crystal & space group & theory & V/N [Å³/atom] \\
\hline
Cd2Zn3S2Te3 & R3m & Stillinger-Weber (force field) & 26.7 \\